RuCl(CO)$_2$* fragmentation step giving RuCl(CO)* + CO* on an Ru(0001) slab by harmonic transition-state theory on r2SCAN+rVV10//rev-vdW-DF2 (remark: the same calculation in rev-vdW-DF2 missed its lab check on barriers) => log10 of the forward rate constant in s⁻¹ (200 °C) 11.8, log10 of the forward rate constant in s⁻¹ (300 °C) 12.0, log10 of the forward rate constant in s⁻¹ (400 °C) 12.1, log10 of the backward rate constant in s⁻¹ (300 °C, per site at unit coverages) 7.4
the reaction CH2CH(CH2)OH* → CH2C(CH2)OH* + H* on Ir(111) by harmonic transition-state theory on rev-vdW-DF2 (remark: this method missed its lab check on barriers) => log10 of the forward rate constant in s⁻¹ (200 °C) 9.0, log10 of the forward rate constant in s⁻¹ (300 °C) 9.8, log10 of the forward rate constant in s⁻¹ (400 °C) 10.4, log10 of the backward rate constant in s⁻¹ (300 °C, per site at unit coverages) 5.9
*MoCl$_5$ → *MoCl$_4$ + *Cl on Mo(110) predosed with oxygen to 10.7 atoms nm⁻², 1.12 nm² cell by harmonic transition-state theory on RPBE//rev-vdW-DF2 (remark: the layer rearranges into a higher form than its reference, and a lower one may exist; it may split as it lands; the layer has a lower arrangement that the search missed; further bonds break past the saddle) => log10 of the forward rate constant in s⁻¹ (200 °C) 6.1, log10 of the forward rate constant in s⁻¹ (300 °C) 7.3, log10 of the forward rate constant in s⁻¹ (400 °C) 8.2
reaction RhO(cod)* → RhO* + cod* on Rh(211), cod: 1,5-cyclooctadiene by harmonic transition-state theory on rev-vdW-DF2 (remark: this method missed its lab check on barriers) => log10 of the forward rate constant in s⁻¹ (200 °C) 6.5, log10 of the forward rate constant in s⁻¹ (300 °C) 7.7, log10 of the forward rate constant in s⁻¹ (400 °C) 8.5, log10 of the backward rate constant in s⁻¹ (300 °C, per site at unit coverages) 4.2